First-principles data

mTASK run on gahnite (ZnAl2O4), Rh_{Zn}, 1 in 8 finished: total magnetization of the cell = 3 μB, largest local spin magnetic moment μ_spin = 2.314 μB
hybrid DFT (HSE06) run on K7TaAs4 in Pmn21, neutral Va_{K} (16-fold site), 24-atom cell finished: total magnetization of the cell = 1 μB, largest local spin magnetic moment μ_spin = 0.178 μB
DFT (PBEsol) run on ordered In0.4Al0.6N in No. 160, Er incorporated on the In sublattice (site 2 of 2), 1/6 substitution finished: total magnetization of the cell = 3 μB, largest local spin magnetic moment μ_spin = 2.843 μB
BEEF-vdW run on Na3Tl2Br5 in C2/m, neutral Br vacancy (4-fold site), 30-atom cell finished: total magnetization of the cell = 1 μB, largest local spin magnetic moment μ_spin = 0.075 μB
hybrid DFT (HSE06) run on Bi3TeSe3 in P21/m, Mo_{Bi} (next to 4 Se and 2 Te), 1 in 12 finished: total magnetization of the cell = 3.777 μB, largest local spin magnetic moment μ_spin = 2.588 μB
HSE12 run on LaCuO3 in R-3c, Mn substituting for Cu, 1 in 8 finished: total magnetization of the cell = 4 μB, largest local spin magnetic moment μ_spin = 2.652 μB
DFT (r2SCAN) run on AgCu2PSe4 in I-42m, Co_{Cu}, 1 in 8 finished: total magnetization of the cell = 2.073 μB, largest local spin magnetic moment μ_spin = 2.035 μB
optB88-vdW run on BeAl2SiN4 in I-42m, Hg_{Al}, 1 in 16 finished: total magnetization of the cell = 0.999 μB, largest local spin magnetic moment μ_spin = 0.115 μB
DFT (PBEsol) run on β-Li3TaO4, Co_{Li} (site 3 of 3), 1 in 12 finished: total magnetization of the cell = 2 μB, largest local spin magnetic moment μ_spin = 1.910 μB
r²SCAN+rVV10 run on Ba3Cr2S6 in R-3c, As_{S}, 1 in 24 (remark: not the ground state) finished: total magnetization of the cell = 23 μB, largest local spin magnetic moment μ_spin = 2.974 μB
PBEsol+U run on cubic SrTiO3 in Pm-3m, Hf_{Sr}, 1 in 8 (remark: doubtful: the moment doesn't fit the electron count, so bands are partly filled on this k-mesh) finished: total magnetization of the cell = 0.683 μB, largest local spin magnetic moment μ_spin = 0.115 μB
hybrid DFT (HSE06) run on Rb2NaTiF6 in Fm-3m, S_{F}, 1 in 24 finished: total magnetization of the cell = 3 μB, largest local spin magnetic moment μ_spin = 0.905 μB
vdW-DF run on orthorhombic V2O5 in Pmmn, H_{O} (1-fold site), 1 in 20 finished: total magnetization of the cell = 1 μB, largest local spin magnetic moment μ_spin = 0.242 μB
DFT (r2SCAN) run on Ga2Al2NP3 in P3m1, C_{P} (next to 1 Al and 3 Ga), 16.7% C (remark: doubtful) finished: total magnetization of the cell = 0.129 μB, largest local spin magnetic moment μ_spin = 0.037 μB
r²SCAN+rVV10 run on hexagonal Mg3BN3, Ge_{B}, 1 in 8 finished: total magnetization of the cell = 1 μB, largest local spin magnetic moment μ_spin = 0.190 μB
PBEsol+D3(BJ) run on ordered GaTe0.125Se0.5S0.375 in P3m1, neutral Ga_{Se} (site 2 of 4), 48-atom cell (remark: doubtful: the moment doesn't fit the electron count, so bands are partly filled on this k-mesh) finished: total magnetization of the cell = 0.631 μB, largest local spin magnetic moment μ_spin = 0.078 μB
DFT (LDA) run on K3TcC4N4O2 in P-1, neutral Va_{K} (6-fold site), 28-atom cell finished: total magnetization of the cell = 1 μB, largest local spin magnetic moment μ_spin = 0.377 μB
DFT (PBEsol) run on K4CdBr6 in R-3c, neutral K interstitial, 44-atom cell (remark: doubtful: the moment doesn't fit the electron count, so bands are partly filled on this k-mesh) finished: total magnetization of the cell = 0.750 μB, largest local spin magnetic moment μ_spin = 0.300 μB
DFT (r2SCAN) run on Ba3W2O9 in R-3c, Al_{W}, 1 in 4 finished: total magnetization of the cell = 3 μB, largest local spin magnetic moment μ_spin = 0.653 μB
rVV10 run on SrTaNO2 in I4cm, neutral Va_{N}, 40-atom cell (remark: doubtful: the moment doesn't fit the electron count, so bands are partly filled on this k-mesh) finished: total magnetization of the cell = 0.778 μB, largest local spin magnetic moment μ_spin = 0.026 μB
N12 run on ordered In0.75Al0.25As in Cm, neutral Va_{In} (site 2 of 6), 48-atom cell (remark: doubtful: the moment doesn't fit the electron count, so bands are partly filled on this k-mesh) finished: total magnetization of the cell = 0.557 μB, largest local spin magnetic moment μ_spin = 0.084 μB
AM05 run on cubic double perovskite Sr2AlNbO6, Pd_{Nb}, 1 in 4 (remark: doubtful: the moment doesn't fit the electron count, so bands are partly filled on this k-mesh) finished: total magnetization of the cell = 0.594 μB, largest local spin magnetic moment μ_spin = 0.114 μB
DFT (LDA) run on FeIr4Co3 in I4/mmm, neutral Fe-on-Ir antisite, 32-atom cell (remark: doubtful) finished: total magnetization of the cell = 19.82 μB
rVV10 run on AgNCO in P21/m, Be substituting for N, 1 in 12 finished: total magnetization of the cell = 1 μB, largest local spin magnetic moment μ_spin = 0.080 μB
DFT (PBEsol) run on CePd2Al2 in Cmme, Ag_{Pd} (4-fold site), 1 in 12 (remark: doubtful) finished: total magnetization of the cell = 3.458 μB
TASK run on ScGaAl4N6 in P3m1, neutral Va_{Al} (site 4 of 4), 36-atom cell finished: total magnetization of the cell = 3 μB, largest local spin magnetic moment μ_spin = 0.545 μB
DFT (PBEsol) run on Hf2ZrS4Se2, Nb substituting for Zr in a sheet, 1 in 4 (remark: doubtful) finished: total magnetization of the cell = 0.499 μB, largest local spin magnetic moment μ_spin = 0.143 μB
DFT (PBEsol) run on zircon-type LuVO4 in I41/amd, Na_{Lu}, 1 in 6 finished: total magnetization of the cell = 2 μB, largest local spin magnetic moment μ_spin = 0.140 μB
r²SCAN+rVV10 run on zinc blende AlAs, Pb_{Al}, 1 in 27 (remark: doubtful) finished: total magnetization of the cell = 0.250 μB, largest local spin magnetic moment μ_spin = 0.026 μB
hybrid DFT (HSE06) run on SrHfO3 in Cmcm, Gd substituting for Sr (4-fold site), 1 in 8 (remark: doubtful) finished: total magnetization of the cell = 7.5 μB, largest local spin magnetic moment μ_spin = 6.974 μB
DFT (r2SCAN) run on ordered Rb0.5Na0.5MgP in P4mm, neutral Va_{Rb}, 24-atom cell finished: total magnetization of the cell = 0.998 μB, largest local spin magnetic moment μ_spin = 0.120 μB
r²SCAN+D4 run on RbTlC2O6 in R-3, neutral Tl_{i}, 30-atom cell finished: total magnetization of the cell = 1 μB, largest local spin magnetic moment μ_spin = 0.233 μB